At the scalar-relativistic CCSD(T) level, an isolated pair of neutral As and Kr atoms (lowest electronic state found, relative to the separate atoms) (remark: not checked against measurements) shows an interaction energy (1.2 Å apart) of 68.60 eV, an interaction energy (1.3 Å apart) of 46.80 eV, an interaction energy (1.4 Å apart) of 32.01 eV, an interaction energy (1.5 Å apart) of 21.99 eV, an interaction energy (1.6 Å apart) of 15.23 eV and an interaction energy (1.8 Å apart) of 7.609 eV.
According to RPBE//rev-vdW-DF2, the Ni(CH2CHCH2)2* → Ni(CH2CHCH2)(CH2CHCH)* + H* step on the Ni-terminated δ-Ni2Si(100) slab (axes b < a < c) has an activation barrier from the adsorbed reactant of 0.63 eV and an energy of the transition state relative to the gas-phase reactant of -0.55 eV.